Simulation summary

[vdW-DF3-opt1] Al2InGaN4 [I-4, #82]: V/N = 12 Å³ per atom
[PBEsol] Zr8GaCo3 [P422, #89]: V/N = 18 Å³ per atom